{"formula": "2×1 Si(001) surface (clean except at the reaction site)", "case": "band of the symmetric Si-H stretch of SiH2 bonded to Ge and Si (one mode per cell) at the reacting site before the step SiH2* → SiH* + H* (bridging neighbouring atoms of two dimers in one row (Si and Ge)), cell area 2.4 nm²", "xc": "r2SCAN+rVV10", "mean length of the stretching bonds [Å]": 1.491, "Cartesian force constant between the bond's two atoms (along the bond) [eV/Å²]": 16.2}
{"formula": "β-Si3N4(0001) with 6.0 NH2 and 6.0 NH per nm²", "case": "band of the C-H stretch of CH3 bonded to N (the 3rd highest in wavenumber of 4 such; one mode per cell) at the reacting site after the step N-H* + Hf(NEtMe)4 → N-Hf(NEtMe)3* + HNEtMe, 1.5 nm² cell", "xc": "r2SCAN+rVV10", "remark": "the product may have lower forms", "mean length of the stretching bonds [Å]": 1.099, "Cartesian force constant between the bond's two atoms (along the bond) [eV/Å²]": 27.6}
{"formula": "alpha-cristobalite SiO2 (101) surface carrying 4.9 × 10¹⁴ single silanols/cm²", "case": "band of the Si-O stretch of OH bonded to Si (mixed with the bend of OH bonded to Si; motion of the slab's own bonds; the lower in wavenumber of 2 such; one mode per cell) at the reacting site after the step Hf-O-H* + ZrCl4 → Hf-O-ZrCl3* + HCl (earlier: HfCl4 binds at O-H and loses Cl as HCl, then H2O replaces the grafted group's Cl with OH, releasing HCl (three times)), cell area 1.6 nm²", "xc": "rev-vdW-DF2", "remark": "the product may have lower forms", "mean length of the stretching bonds [Å]": 1.640}
{"formula": "hydroxylated m-HfO2(-111) (2.3 terminal OH and 2.3 μ-OH per nm²)", "case": "band of the O-H stretch of hydrogen-bonded OH bonded to two Hf (the 3rd highest in wavenumber of 3 such; one mode per cell) at the reacting site after the step (O)2HfCl2* + H2O → (O)2HfCl(OH)* + HCl (earlier: HfCl4 binds at O-H and loses Cl as HCl, then the grafted group loses Cl as HCl to another O-H), cell area 1.3 nm²", "xc": "r2SCAN+rVV10", "remark": "the product may have lower forms", "mean length of the stretching bonds [Å]": 0.997, "Cartesian force constant between the bond's two atoms (along the bond) [eV/Å²]": 34.1, "hydrogen-bond length from H to O [Å]": 1.73}
{"formula": "a-Al2O3 (7.2 OH/nm²)", "case": "band of the Si-O stretch of O bonded to Al and Si (mixed with the Al-O stretch of O bonded to Al and Si; one mode per cell) at the reacting site after the step O-H* + SiMe3(NMe2) → O-SiMe3* + HNMe2, cell area 1.1 nm²", "xc": "DFT-PBEsol", "remark": "one small patch, and a learned potential made the glass; the product may have lower forms", "mean length of the stretching bonds [Å]": 1.630}
{"formula": "H-terminated Ge(100)-(2×1) (one H per dimer atom)", "case": "band of the symmetric C-H stretch of CH3 bonded to N (the lower in wavenumber of 2 such; 2 modes per cell) at the reacting site after the step Ge-H* + Hf(NEtMe)4 → Ge-Hf(NEtMe)3* + HNEtMe, cell area 1.3 nm²", "xc": "rev-vdW-DF2", "remark": "the product may have lower forms", "mean length of the stretching bonds [Å]": 1.113}